Simulation summary

## LiNa3Cl3I in R3m
PBEsol results
cell volume per atom: 23.1 A^3/atom

## SiGe3 in P3m1, biaxial ε_∥ = +0.75%, (0001) plane
LDA results
remark: doubtful: the gap is so narrow that the bands may be crossed or inverted
calculated energy gap: 0.13 eV

## TiK4CO6 in C2
LDA results
remark: doubtful: it includes the strain energy of another functional's geometry
formation energy from the elements: -2.22 eV/atom

## Bi2Te3, sheet
PET-OMAD-S (machine-learned potential) results
remark: without LO-TO splitting
highest Γ-point phonon frequency: 152 cm^-1

## alpha-quartz GeO2, ε_[1-100] = +0.75%, uniaxial
WC results
E_strain: 0.093 meV/atom
stress along the uniaxial loading direction (positive for tension): 0.315 GPa

## Pb6SeS2Te3 in P31m, using the Hg6SeS2Te3 cell parameters
PET-OMat-S (machine-learned potential) results
softest optical mode frequency at q = 0 (negative if unstable): -34.09 cm^-1

## SnGaMn6 in P-6m2, ε_[0001] = +0.8%, uniaxial
PBEsol results
average DOS within approximately ±0.2 eV of the Fermi level: 1.392 states/eV per atom
spin polarisation of the electronic states near the Fermi level: 45.21 %
maximum site-projected spin moment: 1.488 μB
E_strain: 0.570 meV/atom
stress along the uniaxial loading direction (positive for tension): 2.209 GPa

## TaFeBa2O6 in P4/mmm, ε_[110] = -4.5%, uniaxial
PBEsol results
remark: not the ground state
average DOS within approximately ±0.2 eV of the Fermi level: 0.219 states/eV per atom
spin polarisation of the electronic states near the Fermi level: -51.51 %
maximum site-projected spin moment: 3.180 μB
E_strain: 21.96 meV/atom
stress along the uniaxial loading direction (positive for tension): -12.01 GPa

## Zr2MoRu3Si3 in Amm2, -0.75% biaxial strain in the (001) plane
r2SCAN results
distance from Si to its farthest first-shell neighbor: 2.786 angstrom
lattice strain Δd/d_0 of the (001) planes: 0.648 %

## Ga2SeS, two-dimensional (2D) nanosheet, in-plane ε_xx = ε_yy = +2%
PBE results
remark: doubtful
ionization potential (IP): 5.82 eV

## ZnCd3Se4 in Cm
Stillinger-Weber (force field) results
softest optical mode frequency at q = 0 (negative if unstable): 74.33 cm^-1

## 2H-WSe2 in P63/mmc, biaxial ε_∥ = +1%, (0001) plane
GFN1-xTB (tight binding) results
electron effective mass m*: 0.63 m₀